Simulation summary

When MnCoSi (001) (Pnma) (10.2 Å film) is calculated with PBEsol, the surface energy is 2.68 J/m².
When Ta substituting for Th in ThIr2 (Fd-3m) (1 in 8) is calculated with TPSS, the density of states within about 0.4 eV of the Fermi level is 0.881 states/eV per atom.
We ran PET-OMat-S (machine-learned potential) on ordered FeSn₀.₅Ge₀.₅ (P6̄m2) and found that its shear modulus (Hill average) is 56.69 GPa, its Young's modulus (Hill average) is 142.6 GPa, its elastic constant C11 is 183.1 GPa, its elastic constant C12 is 72.94 GPa, its elastic constant C13 is 42.44 GPa and its elastic constant C33 is 201.9 GPa.
When the point defect N_O in bismuth oxyselenide (I4/mmm) (1 in 10) is calculated with PBEsol (remark: doubtful), the net spin moment of the cell is 0.981 μB.
When the point defect V_Ge× (next to 1 Ge and 2 P) in NaGe₃P₃ (Pmc2₁) (28-atom cell) is calculated with PBE (remark: doubtful: the cell, or its vacuum, may be too small for this result), the mean outward shift of the defect site's first shell of neighbours is 0.344 Å and the largest shift of a host atom is 0.747 Å.
We ran HSE06@PBE on a two-dimensional crystal of ordered Hf₀.₅Zr₀.₅Se₂ (P2/c) (1 layer) and found that its computed smallest direct gap is 1.422 eV.
We ran rev-vdW-DF2 on NiPO₃ (C2/m) (remark: not the ground state) and found that its computed widest gap near the Fermi level is 0.450 eV and its computed gap between filled and empty levels is 0.450 eV.
When BaSrIrO₄ (I4mm) is calculated with PBEsol, the lattice constant a is 3.946 Å, the lattice constant c is 12.89 Å, the density is 7.962 g/cm³, the mean distance to the nearest neighbour is 2.153 Å and the mean distance from Ir to its 6 nearest neighbours is 2.006 Å.
When ordered GeS₀.₂₅Se₀.₅Te₀.₂₅ (Pm) is calculated with HSE06@PBE (remark: doubtful: the step to a band edge, which was taken from another method's bands, may not hold here), the computed widest gap near the Fermi level is 1.204 eV and the computed gap between filled and empty levels is 1.204 eV.
We ran PET-OMat-S (machine-learned potential) on Ag₂Ni₃Sn₂ (001) (C2/m) (5.1 Å film) and found that its surface energy is 1.04 J/m².
When a neutral S interstitial in Li2CuS2 (Pmm2) (30-atom cell) is calculated with PBE, the largest shift of a host atom is 1.084 Å.
In the lab, ZrOS (phase not stated) shows a density of 4.87 g/cm³. We ran rev-vdW-DF2 on zirconium oxide sulfide (P3m1) and found that its lattice constant a is 3.464 Å, its lattice constant c is 4.936 Å, its density is 4.508 g/cm³, its mean distance to the nearest neighbour is 2.274 Å and its mean spacing of the layers is 4.936 Å.
When the point defect As_C in CSi₃ (P4̄m2) (25% As) is calculated with PBE+D3(BJ), the density of states within about 0.4 eV of the Fermi level is 0.155 states/eV per atom.
Measurements on HfTiO4 (orthorhombic, Pbcn) find an optical gap of 3.42 eV (nanostructure, nanocrystalline sputtered film, allowed indirect transition, optical transmission). When a neutral Hf-on-Ti antisite in HfTiO4 (P21) (24-atom cell) is calculated with PBEsol, the computed widest gap near the Fermi level is 2.743 eV and the computed gap between filled and empty levels is 2.743 eV.
In the lab, SiO2 (phase not stated) shows an electron affinity of 0.9 eV. When rutile-type silicon(IV) oxide (100) (6.3 Å film) is calculated with PBEsol, the electron affinity is 4.05 eV.
When BaAl₄ (100) (I4/mmm) (9.0 Å film) is calculated with r²SCAN, the density of states within about 0.2 eV of the Fermi level is 0.445 states/eV per atom.